{"compound": "PdAu2In", "space_group": "P3m1", "system": "-1.5% strain applied along the [11-20] axis", "method": "DFT-PBEsol", "volume [Å³/atom]": 17.5}
{"compound": "V2PdAuS4", "space_group": "P-3m1", "method": "DFT-PBEsol", "density of states within about 0.4 eV of the Fermi level [states/eV per atom]": 0.398}